Simulation summary

At the transition-state theory on ωB97M-V//r2SCAN+rVV10 level, the reaction NH2* + HexSH → C6H13S* + NH3 (HexSH = hexanethiol) on amorphous Si₃N₄ with surface densities of 4.3 NH₂ and 4.3 NH per nm² (1.16 nm² slab cell, gas phase at 10 Pa) (remark: r2SCAN+rVV10 missed its lab check on sticking probabilities; a higher saddle may lie on the way; its edge-sharing tetrahedra may be unusually reactive; one patch of a glass that a learned potential made; the slab has a lower form) shows an Arrhenius activation energy for reaction from the adsorbed state (250 °C) of 1.07 eV, a lg(k/s⁻¹) for the reaction starting from the adsorbed state, 250 °C of 1.2, a decadic logarithm of the reverse reaction rate constant, k in s⁻¹, at 250 °C of 10.8 and a log10 of the reactive sticking probability at 250 °C of -8.9.
At the transition-state theory on rev-vdW-DF2//r2SCAN+rVV10 level, the reaction C6H6N* + H2O → aniline + OH* at a full inhibitor layer of aniline (bound by aniline → C6H6N* + ½ H2; 2.6 per nm²) on pristine Mo(110) (1.54 nm² slab cell, gas phase at 10 Pa) (remark: r2SCAN+rVV10 missed its lab check on layers' densities and losses) shows an Arrhenius activation energy for reaction from the adsorbed state (250 °C) of 1.26 eV, a lg(k/s⁻¹) for the reaction starting from the adsorbed state, 250 °C of -2.3, a decadic logarithm of the reverse reaction rate constant, k in s⁻¹, at 250 °C of 9.1, an Ea,des of the gaseous product at 250 °C (Arrhenius) of 1.28 eV, a log10(k_des/s⁻¹) of the gaseous product at 250 °C of 8.3 and a log10 of the reactive sticking probability at 250 °C of -15.7.
According to transition-state theory on rev-vdW-DF2//r2SCAN+rVV10, the reaction RuCp2 → C10H9Ru* + H* (by C-H scission, on the surface's metal atoms; RuCp2 = bis(cyclopentadienyl)ruthenium) on Ru(0001) + (2×2)-O_hcp at θ = 1/4 (1.01 nm² slab cell, gas phase at 10 Pa) (remark: this method missed its lab check on sticking probabilities) has an Arrhenius activation energy for reaction from the adsorbed state (250 °C) of 0.24 eV, a lg(k/s⁻¹) for the reaction starting from the adsorbed state, 250 °C of 10.7, a decadic logarithm of the reverse reaction rate constant, k in s⁻¹, at 250 °C of 10.4 and a log10 of the reactive sticking probability at 250 °C of 0.0.
According to transition-state theory on rev-vdW-DF2//r2SCAN+rVV10, the reaction O-H* + Ru(tmm)(CO)3 → O-Ru(CO)3(tmm·H)* (Ru(tmm)(CO)3 = tricarbonyl(trimethylenemethane)ruthenium) at a full inhibitor layer of butylphosphonic acid (bound by BuPO3H2 + OH* → PC4H10O3* + H2O; 0.7 per nm²) on methylated a-SiO₂ (SiOCH model) with 2.8 Si-CH₃ and 1.4 OH per nm² (1.45 nm² slab cell, gas phase at 10 Pa) (remark: not checked against measurements; one patch of a glass that a learned potential made; the slab may have a lower form; with estimated vibrations) has an Arrhenius activation energy for reaction from the adsorbed state (250 °C) of 1.42 eV, a lg(k/s⁻¹) for the reaction starting from the adsorbed state, 250 °C of -0.6, a decadic logarithm of the reverse reaction rate constant, k in s⁻¹, at 250 °C of 4.5 and a log10(forward TOF / s⁻¹) at 250 °C, without the back reaction of -10.1.
According to transition-state theory on r2SCAN+rVV10, the reaction MoO2Cl2 → MoO2Cl* + Cl* at a full inhibitor layer of 1,3-dimethylimidazol-2-ylidene (bound by IMe → C5H7N2* + ½ H2; 3.4 per nm²), less one molecule per cell, on clean TiN(100) surface (1.78 nm² slab cell, gas phase at 10 Pa) (remark: not checked against measurements; its electronic state is in doubt; with estimated vibrations) has an Arrhenius activation energy for reaction from the adsorbed state (400 °C) of 1.00 eV, a log10 of the prefactor of the reaction from the adsorbed state in s⁻¹ at 400 °C of 13.2, a lg(k/s⁻¹) for the reaction starting from the adsorbed state, 400 °C of 5.8, a decadic logarithm of the reverse reaction rate constant, k in s⁻¹, at 400 °C of 10.7 and a log10(forward TOF / s⁻¹) at 400 °C, without the back reaction of 4.1.
At the transition-state theory on r2SCAN+rVV10 level, the reaction Si-H* + BCl3 → Si-Cl* + BHCl2 on Si(110) at 1 ML H coverage (one H on every top-layer Si) (1.25 nm² slab cell, gas phase at 10 Pa) (remark: this method missed its lab check on sticking probabilities) shows an Arrhenius activation energy for reaction from the adsorbed state (250 °C) of 1.02 eV, a log10 of the prefactor of the reaction from the adsorbed state in s⁻¹ at 250 °C of 11.5, a lg(k/s⁻¹) for the reaction starting from the adsorbed state, 250 °C of 1.6, a decadic logarithm of the reverse reaction rate constant, k in s⁻¹, at 250 °C of 0.2 and a log10 of the reactive sticking probability at 250 °C of -12.0.
At the transition-state theory on optB88-vdW//r2SCAN+rVV10 level, the reaction C5HF6O2* + H2O → Hhfac + OH* at a full inhibitor layer of hexafluoroacetylacetone (enol) (bound by Hhfac → C5HO2F6* + ½ H2; 2.7 per nm²) on pristine Cu(111) (1.48 nm² slab cell, gas phase at 10 Pa) (remark: r2SCAN+rVV10 missed its lab check on layers' densities and losses; includes a rearrangement of the surface) shows an Arrhenius activation energy for reaction from the adsorbed state (250 °C) of 0.92 eV and a lg(k/s⁻¹) for the reaction starting from the adsorbed state, 250 °C of 3.0.
At the transition-state theory on r2SCAN+rVV10 level, the reaction [C4H9O3P]H* + Ru(EtCp)2 → [C4H9O3P]Ru(EtCp)* + EtCpH (Ru(EtCp)2 = bis(ethylcyclopentadienyl)ruthenium) at a full inhibitor layer of butylphosphonic acid (bound by BuPO3H2 + OH* → PC4H10O3* + H2O; 5.4 per nm²) on amorphous Al₂O₃ film surface with an areal OH density of 7.2/nm² (1.11 nm² slab cell, gas phase at 10 Pa) (remark: not checked against measurements; an unconfirmed saddle; one patch of a glass that a learned potential made; the reference layer relaxed to a lower form; the slab has a lower form; with estimated vibrations) shows an Arrhenius activation energy for reaction from the adsorbed state (250 °C) of 3.59 eV, a log10 of the prefactor of the reaction from the adsorbed state in s⁻¹ at 250 °C of 11.9, a lg(k/s⁻¹) for the reaction starting from the adsorbed state, 250 °C of -22.7, a decadic logarithm of the reverse reaction rate constant, k in s⁻¹, at 250 °C of 7.5 and a log10 of the reactive sticking probability at 250 °C of -35.0.
At the transition-state theory on r2SCAN+rVV10 level, the reaction toluidine → C7H8N* + H* (by C-H scission; toluidine = p-toluidine) on pristine W(110) (1.13 nm² slab cell, gas phase at 10 Pa) (remark: this method missed its lab check on sticking probabilities) shows an Arrhenius activation energy for reaction from the adsorbed state (250 °C) of 0.46 eV, a log10 of the prefactor of the reaction from the adsorbed state in s⁻¹ at 250 °C of 12.7, a lg(k/s⁻¹) for the reaction starting from the adsorbed state, 250 °C of 8.2, a decadic logarithm of the reverse reaction rate constant, k in s⁻¹, at 250 °C of 0.6 and a log10 of the reactive sticking probability at 250 °C of 0.0.
According to transition-state theory on r2SCAN+rVV10, the reaction [C4H4N]* + HfCp(NMe2)3 → NMe2* + [C4H4N]Hf(C5H5)(NMe2)2 (HfCp(NMe2)3 = (cyclopentadienyl)tris(dimethylamido)hafnium) at a full inhibitor layer of pyrrole (bound by pyrrole + OH* → C4H4N* + H2O; 3.3 per nm²), less one molecule per cell, on amorphous HfO2 with 6.7 OH per nm² (1.19 nm² cell, gas at 10 Pa) (remark: not checked against measurements; from a constrained structure, not a true saddle; one patch of a glass that a learned potential made; with estimated vibrations) has an Arrhenius activation energy for reaction from the adsorbed state (250 °C) of 1.18 eV, a log10 of the prefactor of the reaction from the adsorbed state in s⁻¹ at 250 °C of 10.4, a lg(k/s⁻¹) for the reaction starting from the adsorbed state, 250 °C of -1.0, a decadic logarithm of the reverse reaction rate constant, k in s⁻¹, at 250 °C of 2.5 and a log10 of the reactive sticking probability at 250 °C of -7.9.
According to transition-state theory on rev-vdW-DF2//r2SCAN+rVV10, the reaction O-H* + Ta(NMe2)5 → O-Ta(NMe2)4* + HNMe2 (Ta(NMe2)5 = pentakis(dimethylamido)tantalum) on Cu₂O(100) with 5.6 bridging OH per 100 Å² (model for the native oxide on copper) (1.43 nm² slab cell, gas phase at 10 Pa) (remark: this method missed its lab check on sticking probabilities) has an Arrhenius activation energy for reaction from the adsorbed state (250 °C) of 0.27 eV, a lg(k/s⁻¹) for the reaction starting from the adsorbed state, 250 °C of 8.4, a decadic logarithm of the reverse reaction rate constant, k in s⁻¹, at 250 °C of 4.3 and a log10 of the reactive sticking probability at 250 °C of -3.0.